DFT results

compound & space group & case & theory & result \\
\hline
Sr4ZnIn & P4/mmm & - & SG4 & density of states within about 0.2 eV of the Fermi level 0.782 states/eV per atom \\
Cu$_2$CrS$_4$ & I$\bar{4}$2m & at 2 GPa & r2SCAN meta-GGA & calculated smallest direct gap 0.745 eV \\
V$_4$ZnC$_2$P & P$\bar{6}$m2 & at the lattice parameters of V$_4$AlC$_2$P & r2SCAN meta-GGA & resistivity from phonons at 300 K (in the basal plane) 37.91 μΩ cm; resistivity from phonons at 300 K (along c) 36.21 μΩ cm; electron-phonon coupling constant λ 0.260; electrons' mean free path at 300 K 6.180 nm \\
NaCuC$_2$ & P4/mmm & - & HISS+SOC & calculated smallest direct gap 2.659 eV; hole mass (harmonic mean over directions) 1.483 m_e; shear modulus (Hill average) 21.77 GPa; Young's modulus (Hill average) 55.97 GPa; elastic constant C11 44.82 GPa; elastic constant C12 12.75 GPa \\
LiFeF6 & R-3 & +5.4% shear strain between [0001] and [11-20] & DFT-LDA & net magnetic moment 0.4 μB per atom \\
BiSbSTeSe & Cm & +2% (100) biaxial strain & HSE06+D3(BJ) & calculated smallest direct gap 0.569 eV \\
1T-NbSe$_2$ & P$\bar{3}$m1 & - & r2SCAN+D3(BJ) & lowest optical phonon at the zone centre (negative if imaginary) 153.1 cm⁻¹ \\
CuAlSeS & Cc & - & r2SCAN+SOC & formation energy -0.9 eV per atom \\